DFT results

OH-terminated amorphous SiO2 (4.1 OH nm⁻²), reaction O-[C5H15N2Si]* + Ru(EtCp)2 → O-Ru(EtCp)* + [C5H15N2Si]EtCp (Ru(EtCp)2 = bis(ethylcyclopentadienyl)ruthenium) at a full inhibitor layer of tris(dimethylamino)(methyl)silane (bound by SiMe(NMe2)3 + H* → SiC5H15N2* + C2H7N; 1.4 per nm²), less one molecule per cell,, 1.45 nm² cell, gas at 10 Pa by transition-state theory on optB88-vdW//r2SCAN+rVV10 (remark: not checked against measurements; from a constrained structure, not a true saddle; one patch of a glass that a learned potential made; the final products' energy is unknown; the slab has a lower form; with estimated vibrations) -> log10 of the net turnover frequency in s⁻¹ at 150 °C, neglecting competing reactions -48.0, log10 of the net turnover frequency in s⁻¹ at 250 °C, neglecting competing reactions -37.6, log10 of the net turnover frequency in s⁻¹ at 350 °C, neglecting competing reactions -31.8